Calculated properties

With r2SCAN+rVV10, we obtain for a Si atom (bonded to 2 H and 2 Cl, and to O of the surface) of intact adsorbed SiH2Cl2 on hydroxylated anatase TiO2 (001) facet with 4.7 singly coordinated OH groups per nm² (coverage 0.78 per nm²) (remark: the real surface's full reconstruction is left out; partly dissociated, with a bond stretched by over 18%) a shortest bond length Si-H of 1.47 Å, a longest bond length Si-H of 1.54 Å, a shortest bond length Si-Cl of 2.07 Å, a longest bond length Si-Cl of 2.51 Å, a bond length Si-O (to the surface) of 1.65 Å and a height above the adsorbate-free surface's top heavy atom of 0.7 Å.